DFT results

tetragonal LiGa3As2Te2 (P-4m2, #115); r²SCAN; density ρ: 4.96 g/cm^3; ΔE vs. competing phases: 26 meV per atom; atomisation energy per atom: 3.12 eV atom⁻¹